Ni2NBr in P3m1 (5 GPa) was studied in revPBE, where its density of states within about 0.2 eV of the Fermi energy equals 1.036 states/eV per atom.

Nb3VO8 in Cmmm (uniaxial [010] strain of -3%, laterally clamped) was studied in r2SCAN (remark: not the ground state), where its theoretical VBM–CBM gap equals 0.00 eV.

Within PBEsol, Na2PdC2 in P-3m1 (biaxially strained by -2% in the (0001) plane) is found to have an out-of-plane strain normal to (0001) of 0.191 %.

NaLaAg2Zn2 in Cm (-0.8% uniaxial deformation along [010]) was studied in PET-MAD-S 1.6 (machine-learned potential), where its atomic volume equals 21.6 Å^3/atom.